First-principles data

r2SCAN+rVV10 predicts that coherently strained Zn on Nb(110) (remark: this method missed its lab check on wetting) has an energy per atom to add monolayer 1 from the unstrained bulk metal (negative if it wets) of -0.48 eV, an energy per atom to add monolayer 2 from the unstrained bulk metal of 0.06 eV, an energy per atom to add monolayer 3 from the unstrained bulk metal of 0.07 eV, a change in surface energy from the first monolayer, against the bulk metal of -1.01 J/m², a binding energy per atom of the first monolayer against free atoms (positive if bound) of 2.17 eV and an energy per atom to bury the first monolayer under the substrate's top layer of 0.88 eV.
B2GP-PLYP-D3(BJ)//ωB97X-D3(BJ) predicts that the dissociative (e,2e) reaction of gas-phase GeH₂(CO) leading to neutral GeH(CO) and the H⁺ ion (remark: not checked against measurements) has a thermochemical threshold energy at 0 K of 16.25 eV.
r2SCAN+rVV10 predicts that substitutional Y on the Hf site paired with one oxygen vacancy at the head-to-tail 90° (011) domain wall in Pca2₁ HfO₂ (a twin that exchanges b and c, by the operation (a,c,b), charge +1, defect at (0, 0, 0) and (0.25, -0.25, -0.25) of the non-polar parent's cell, 3-fold O site, one defect per 74 Å² of wall) (remark: not checked against measurements; the periodic cell distorts the wall's potential step; the wall slides freely from some places; uncorrected for its images' field, which can attract the wall) has a binding energy to the wall (positive if they attract) of 0.720 eV.
ωB97M-V//ωB97X-D3(BJ) predicts that the gas-phase dissociative ionization e⁻ + ZnCl(NMe2) → ZnCl⁺ + NMe2 + 2 e⁻ (remark: not checked against measurements) has a thermochemical threshold energy at 0 K of 11.70 eV.
r2SCAN meta-GGA gives Al migration by the interstitial mechanism in TaC (Fm-3m) a Bader charge of Al (in the lowest state) of 2.34 e, a magnetic moment of Al (in the lowest state) of 0.0 μB, a relaxation volume (in the lowest state) of 18.5 Å³, a shortest Al-C distance (in the lowest state) of 1.92 Å and a shortest Al-Ta distance (in the lowest state) of 2.35 Å.
rev-vdW-DF2//r2SCAN+rVV10 gives the reaction SiMe3Cl → SiC3H9* + Cl* (SiMe3Cl = chlorotrimethylsilane) on bare (110) face of tungsten (1.13 nm² cell) (remark: r2SCAN+rVV10 missed its lab check on barriers) an activation barrier (from the adsorbed state) of 0.49 eV and a transition-state energy (relative to the separated reactants) of -0.17 eV.
ωB97M-V without VV10//ωB97X-D3(BJ) predicts that gaseous V(SiH3)Cl3 (name: trichloro(silyl)vanadium) (remark: not checked against measurements) has a mean static electronic polarizability of 17.0 Å³.
LAK + Boltzmann transport with a constant mean free path predicts that hexagonal YPtAs (P6₃/mmc, no. 194) (r2SCAN structure) (remark: the same calculation in r2SCAN missed its lab check; so anisotropic that a polycrystal's value can lie far from the mean) has an ordinary weak-field Hall coefficient at 295 K (negative if electron-like) (field along a) of -10.3 ×10⁻¹⁰ m³/C, an ordinary weak-field Hall coefficient at 295 K (negative if electron-like) (field along c) of 23.3 ×10⁻¹⁰ m³/C and an ordinary weak-field Hall coefficient at 295 K (negative if electron-like) (averaged over directions) of 0.879 ×10⁻¹⁰ m³/C.
DFT-LDA gives RP-structured Sr₂HfO₄ ((001) film at -2% biaxial strain, space group Pbca, the ideal Ruddlesden-Popper cell's axes a ≤ b) (remark: the same calculation in r2SCAN+rVV10 missed its lab check; r2SCAN+rVV10 missed a lab check of how strain shifts anatase's soft mode) a soft-mode frequency along a of 85 cm-1, a soft-mode frequency along b of 85 cm-1, a soft-mode frequency along c of 175 cm-1, a soft-mode share of the ionic permittivity along a of 0.13, a soft-mode share of the ionic permittivity along b of 0.13 and a soft-mode share of the ionic permittivity along c of 0.14.
PBEsol ΔSCF on r2SCAN geometries gives Bi on a lattice site neighboring Ge on a lattice site in Si (charge +1, atom: Bi with 3 Si at 2.62 Å and 1 Ge at 2.66 Å, part of the defect) (remark: such values missed their lab check, which had only other elements; one k-point can split like atoms by about 0.3 eV; the frozen core may make Bi's shifts too large) a core-level Bi 4f binding-energy shift (relative to Bi on Si's site at charge +1) of -0.03 eV.
DD-r2SCAN predicts that a H interstitial defect in alpha-Al₂O₃ (net spin 1 μB at charge 0 and 0 μB at charge -1) (remark: one charge is never the lowest (negative U); such barriers missed their lab check, and real ones can be far lower) has a classical capture barrier from the configuration-coordinate curves (electron capture at charge 0) of 0.28 eV, a Marcus capture barrier (electron capture at charge 0) of 0.19 eV, a classical capture barrier from the configuration-coordinate curves (hole capture at charge -1) of 1.44 eV and a Marcus capture barrier (hole capture at charge -1) of 1.08 eV.
r2SCAN+rVV10 predicts that the reaction MoCl5 → MoCl4* + Cl* at a full inhibitor layer of acetic acid (bound by AcOH + OH* → C2H3O2* + H2O; 3.9 per nm²) on a-Ta₂O₅ with an OH site density of 4.7 sites/nm² (1.27 nm² cell) (remark: one patch of a glass that a learned potential made; the reference layer relaxed to a lower form; the slab has a lower form) has a reacting Mo-O distance at the transition state of 2.05 Å, a reacting Cl-Ta distance at the transition state of 2.43 Å, a reacting Mo-Cl distance at the transition state of 3.23 Å and a reacting O-Ta distance at the transition state of 2.14 Å.
transition-state theory on ωB97M(2)//PBE0-D3(BJ) predicts that the gas-phase reaction Mo(NtBu)2H(NMe2) → Mo(NtBu)2 + HNMe2 (remark: not checked against measurements; the saddle lies below the separated products; a ground state's spin is unsure; the products need a change of spin) has a log10 of the high-pressure rate constant in s⁻¹ (200 °C) of -11.8, a log10 of the high-pressure rate constant in s⁻¹ (300 °C) of -6.4 and a log10 of the high-pressure rate constant in s⁻¹ (400 °C) of -2.6.
B2GP-PLYP-D3(BJ)//ωB97X-D3(BJ) predicts that gaseous Mn(OH) (name: hydroxomanganese) (remark: the quintet is spin-contaminated, so the true gap may differ much) has an electronic energy of the quintet relative to the septet of 0.44 eV.
HSE06 (relaxed in HSE06) gives the O-site Cl dopant in a-InGaZnO₄ (3 K/ps quench) (at an O site originally bonded to Zn at 2.02 Å, In at 2.07 Å, Zn at 2.10 Å, In at 2.12 Å, Fermi level at the conduction band minimum, against ½Cl2 and ½O2) (remark: a learned potential made the glass; not checked against measurements; one site in one model; the ion has left its site, so it's more like an interstitial near a neutral vacancy; includes a lasting rearrangement of the glass) a formation energy (charge -1) of 3.14 eV.
PBE0-D3(BJ)//ωB97X-D3(BJ) gives the gas-phase dissociative ionization e⁻ + Rh(CO)(PMe3) → Rh(CO) + PMe3⁺ + 2 e⁻ (remark: not checked against measurements) a thermochemical threshold energy at 0 K of 9.44 eV.
ωB97M-V//ωB97X-D3(BJ) predicts that the gas-phase dissociative ionization e⁻ + SiF3(NEtMe) → SiF2(NEtMe)⁺ + F + 2 e⁻ (remark: not checked against measurements) has a thermochemical threshold energy at 0 K of 13.93 eV.
r2SCAN+rVV10//rev-vdW-DF2 predicts that the reaction H2* → 2 H* on N/Ti-terminated TiN(100) (remark: the same calculation in rev-vdW-DF2 missed its lab check) has an activation barrier from the adsorbed reactant of 0.85 eV and an energy of the transition state relative to the gas-phase reactant of 0.68 eV.
B2GP-PLYP-D3(BJ)//ωB97X-D3(BJ) predicts that gaseous CuCp(N2) (name: (cyclopentadienyl)(dinitrogen)copper) (remark: not checked against measurements) has a vertical ionization energy of 7.84 eV.
PBE0-D3(BJ)//ωB97X-D3(BJ) gives the gas-phase dissociative ionization e⁻ + Mo(C4H6)(CO)3 → Mo(CO)3⁺ + 1,3-C4H6 + 2 e⁻ (ligand: butadiene) (remark: not checked against measurements) a thermochemical threshold energy at 0 K of 10.40 eV.
PBE0-D3(BJ) on r2SCAN+rVV10 geometries predicts that the reaction Si-N + H2S → Si-SH + H-N of one molecule with one Si-N bond in amorphous Si3N4 (at one 1.65 Å bond picked as typical, with the attacked Si bonded to 4 N, and the leaving N to 2 Si at an angle of 129° to the bond) (remark: barely checked against measurements; a learned potential made the glass; other bonds change too; probably about 0.2 eV too low, to judge by coupled cluster on molecules; the highest of 2 saddles; the attacked bond doesn't fully break; the search may have missed a lower form) has a transition-state energy (relative to the free gas and the empty glass) of 4.14 eV and an activation barrier (from the molecule's lowest state beside the bond) of 0.69 eV.
ωB97X-D3(BJ) predicts that the product complex of the gas-phase reaction Hf(MeCp)2(CH3)2 + Si(OH)2(OSiH3)2 → Hf(OSi(OH)(OSiH3)2)(MeCp)(CH3)2 + MeCpH (singlet; second reactant: a molecular model of a geminal silanol; surface modeled: silica; MeCpH: 1-methylcyclopentadiene) has a H-C distance (bond that the reaction forms) of 1.10 Å and a H-C Mayer bond order (bond that the reaction forms) of 0.89.
r2SCAN meta-GGA predicts that an O vacancy in amorphous In-Ga-Zn oxide (In:Ga:Zn = 4:1:1) (174-atom sample no. 2, Fermi level at the conduction band minimum, against ½O2) (remark: a learned potential made the glass; not checked against measurements; corrected for the glass's own relaxation) has a formation energy at the most stable site (charge +2) of 1.50 eV.
r2SCAN on HSE06 geometries predicts that Mg replacing Ga neighboring a missing Ga atom in GaN (charge -1, spin 3/2, about C1 symmetry, nucleus: Ga with 4 N at 1.89 to 1.97 Å, 1.89 Å from the atom with the most spin) has a quadrupole coupling eQVzz/h of ⁶⁹Ga of 14.5 MHz and a net spin on the atom (in its Voronoi cell) of -0.005 electrons.
LAK on r2SCAN geometries gives an O atom (bonded to 1 In, 1 Ga and 2 Zn; 3.04 Å from the defect) at an O vacancy (charge +2; the missing O was bonded to 2 In and 1 Ga; nearest metals In at 2.3 Å, In at 2.4 Å, Ga at 2.6 Å, Zn at 3.4 Å and Ga at 3.5 Å) in amorphous In-Ga-Zn-O (In:Ga:Zn = 3:1:2) (remark: such values missed their lab check; a learned potential made the glass) a quadrupole coupling C_Q of ¹⁷O of -3.09 MHz.
rev-vdW-DF2 gives an ordered monolayer of the carboxylic acid C12H24O2 (R-COOH → RCOO* + H*, R = undecyl, H* on a surface anion) on clean Cu₂O(111) surface (3.23 molecules per nm², 1 per cell) (remark: not checked against measurements; a non-stoichiometric surface may be more stable; protons moved, so the layer isn't quite the equation's product; includes a rearrangement of the surface) a reaction energy per molecule (from the uncoated surface and the gas, negative if favourable) of -2.33 eV and a reaction energy per area (from the uncoated surface and the gas, negative if favourable) of -7.5 eV/nm².
r2SCAN on HSE06 geometries gives Co replacing Hf in m-HfO₂ (charge +1, spin 1, about C1 symmetry, nucleus: O with 1 Co at 1.86 Å and 2 Hf at 2.08 to 2.09 Å, 1.86 Å from the atom with the most spin) (remark: a lower, rearranged state exists; the ground state is unsure; in a test radical the isotropic part was over 25% off the all-electron value) an isotropic ¹⁷O hyperfine coupling a of -0.93 MHz and an axial ¹⁷O hyperfine coupling b (A∥ = a + 2b) of 4.52 MHz.
ωB97X-D3(BJ) predicts that gaseous HfBr(NMe2)3⁺ (doublet, cation of: bromotris(dimethylamido)hafnium) has a Hirshfeld charge on the Hf atom of 0.71 e, a Hirshfeld charge on the Br atom of -0.15 e, a least positive Hirshfeld charge on one dimethylamido ligand of 0.00 e, a most positive Hirshfeld charge on one dimethylamido ligand of 0.42 e, a Hirshfeld spin population on the Hf atom of 0.00 and a Hirshfeld spin population on the Br atom of 0.01.
r2SCAN ΔSCF on r2SCAN+rVV10 geometries predicts that a C atom (in CO; bonded to O, and to Ge of the surface) of reacted Mo(CO)6 (split into C5MoO5 (on Ge) and CO (on Ge)) on clean (100) surface of germanium with p(2×2) ordering of buckled dimers (coverage 0.78 per nm²) (remark: its lab check passed, but had no case like this; other products may be lower; less sure, as electrons probably drifted into a level that the hole pulls down) has a core-level C 1s binding energy (from the vacuum level of the adsorbate-free surface, calibrated to one measured line) of 291.53 eV.
optB88-vdW//rev-vdW-DF2 predicts that SiHBr* → SiBr* + H* on Mo(321) (remark: not checked against measurements) has a reaction energy (each species adsorbed separately) of 0.21 eV.
PBE0-D3(BJ) predicts that gaseous ScCp2(NHMe) has a dipole moment of 0.34 D, a HOMO energy of -6.00 eV, a calculated HOMO-LUMO gap of 4.88 eV, a zero-point energy of 583.9 kJ/mol, a standard entropy at 298 K of 467 J/(mol K) and a harmonic wavenumber of the strongest infrared band of 800 cm-1.
RPBE predicts that Rh/Ru(0001) (single adatom, 1 ML H in fcc hollows) (remark: the same calculation in r2SCAN+rVV10 missed its lab check on metal adatoms) has an adsorption energy from the free atom (negative if bound) of -3.535 eV.